Calculations on RbBC (space group P63/mmc) with vdW-DF3-opt1 yield a N(E) within ~0.2 eV of EF of 0.071 states/eV per atom.